Computed values

1. HfF4 (-111), reaction Hf(NMe2)* + F* + Ga(NMe2)3(g) → Hf(NMe2)2* + GaF(NMe2)2(g) at a top Hf atom (originally bonded to 6 F), 1.78 nm² cell: ωB97M-V//r2SCAN+rVV10 (remark: not checked against measurements; a state may be metastable) reaction energy ΔE for taking up the ligand 0.21 eV
2. SnF4 (001), reaction SnH3* + F* + H2(g) → SnH4* + HF(g) at a top Sn atom (originally bonded to 6 F), 1.65 nm² cell: r2SCAN+rVV10 (remark: not checked against measurements; a state may be metastable) reaction energy ΔE for taking up the ligand 1.28 eV
3. α-AlF3(01-12) with a single AlF3 ad-unit, reaction Al(OiPr)2* + F* + iPrOH(g) → Al(OiPr)3* + HF(g) at the added Al atom (originally bonded to 5 F), 1.92 nm² cell: rev-vdW-DF2//r2SCAN+rVV10 (remark: not checked against measurements) reaction energy ΔE for taking up the ligand 0.29 eV
4. GaN(0001) at θ(F) = 0.75 ML with respect to top-layer Ga, reaction Ga* + F* + SiBr4(g) → GaBr* + SiFBr3(g) at a top Ga atom (originally bonded to 3 N and 3 F), 1.40 nm² cell: rev-vdW-DF2//r2SCAN+rVV10 (remark: not checked against measurements; the polar slab has an unscreened field) reaction energy ΔE for taking up the ligand -1.18 eV